Task: estimate the RPBE result for a regular Ge-Ge bond near the interface of GeO2 on Ge(001) (model 2) (0.0 Å into the Ge from interface 1, total charge 0, reaction: Ge-Ge + HF → Ge-F + H-Ge) (remark: one path at one site in one model; may include a change elsewhere in the stack; the products have a lower arrangement; not checked against measurements).
Answer: energy of the final state with respect to the neutral site plus free HF 1.04 eV